First-principles data

According to r2SCAN, the neutral point defect B<sub>i</sub> in WB<sub>2</sub> (tungsten diboride) (space group R-3m) (36-atom supercell) has a density of states within about 0.4 eV of the Fermi energy of 0.243 states/eV per atom. According to r2SCAN, a (110)-oriented TaCoNiAl surface (space group F-43m) (slab thickness = 8.3 Å) has an average nearest-neighbor distance ⟨d<sub>NN</sub>⟩ of 2.467 Å, a distance between the top and bottom atomic planes of the slab of 6.349 Å and a closest atom–atom distance of 2.408 Å. According to PBEsol, a (100)-oriented HoSF surface (space group P4/nmm) (slab thickness = 3.7 Å) has an ionization energy of 6.10 eV. According to PBEsol, the (101) surface of BaMg3La2 (space group P4/mmm) (11.4 Å film) has an electron work function of 2.92 eV. According to r2SCAN, the (11-20) surface of rhombohedral BaCeO3 (space group R-3c) (6.2 Å film) has a surface energy per unit area of 0.85 J m⁻². According to LDA, a (11-20)-oriented ZnInF<sub>6</sub> surface (space group R-3) (slab thickness = 10.5 Å) has a computed energy band gap of 0.00 eV. According to BEEF-vdW, a (010)-oriented TiPtSi<sub>2</sub> surface (space group Pmn2<sub>1</sub>) (slab thickness = 11.1 Å) has an electron work function of 4.20 eV. Measurements on ScNi2B2C (I4/mmm) find a band gap of 0 eV (a metal, no gap). According to HSE06, ScNi2B2C (space group I4/mmm) has a computed energy band gap of 0.00 eV. At the r2SCAN level, Au<sub>4</sub>GeSb<sub>3</sub> (space group Pm-3m) shows a density of states within about 0.4 eV of the Fermi energy of 0.425 states/eV per atom. At the r2SCAN level, the neutral point defect Ga<sub>S</sub> in ordered GaSe<sub>0.5</sub>S<sub>0.5</sub> (space group R-3m) (32-atom supercell, elemental reference states) (remark: doubtful: it includes the strain energy of another functional's geometry) shows an E<sub>form</sub> of 3.48 eV. At the HSE06 level, the neutral point defect V<sub>Sc</sub> (next to 3 As, 2 S and 1 Se) in Sc<sub>6</sub>As<sub>3</sub>SeS<sub>2</sub> (space group C2/m) (36-atom supercell) shows a density of states within about 0.4 eV of the Fermi energy of 0.260 states/eV per atom. According to HSE06, the neutral point defect Mg<sub>Zn</sub> in MgIrZn (space group C2/m) (36-atom supercell) has a density of states within about 0.4 eV of the Fermi energy of 0.399 states/eV per atom.